Calculated properties

According to GGA-PBE, Ti2SeS (No. 44) (-1.5% biaxial strain parallel to (100)) has a volume of 15.8 A^3/atom.
At the GGA-PBE level, Mn2STe (Pm) (remark: doubtful: the gap is so narrow that the bands may be inverted) shows an effective mass of electrons of 6.58 m_0.
At the PET-OMat-S (machine-learned potential) level, AuSbTe2 (No. 156) shows a formation enthalpy of 0.08 eV per atom.
According to MACE-MPA-0 (machine-learned potential), BaSeS (No. 9) has a bulk modulus of 31 GPa.
According to TPSS, In2PAs (No. 115) (remark: doubtful: so small a gap may close between the k-points) has a calculated electronic band gap of 0.09 eV.
According to GGA-PBEsol, SbGaS3 (No. 161) (at 0.5 GPa) has a calculated electronic band gap of 0.76 eV.
According to r²SCAN, an ultrathin sheet of Sb2Te3 (+3% equibiaxial in-plane strain) has an ionization energy of 5.25 eV.
According to PET-OMat-S (machine-learned potential), W3RuN4 (P3m1) (remark: without LO-TO splitting) has a maximum zone-center phonon frequency (no LO-TO splitting) of 706 cm-1.
According to GGA-PBE, Al2GaNP2 (No. 156) (at 3 GPa) has a lowest optical-branch frequency at the BZ center (negative for an imaginary mode) of 82.49 cm-1.
According to GGA-PBE, Ca2TiSnO6 (P4/mmm) has a formation enthalpy of -2.50 eV per atom.
According to MACE-MPA-0 (machine-learned potential), famatinite Ga3AlAs4 (+3% uniaxial deformation along [100], cell otherwise fixed) has a lowest optical-branch frequency at the BZ center (negative for an imaginary mode) of 86.00 cm-1.
At the EAM (force field) level, Co3Fe (No. 12) shows a lowest optical-branch frequency at the BZ center (negative for an imaginary mode) of 120.0 cm-1.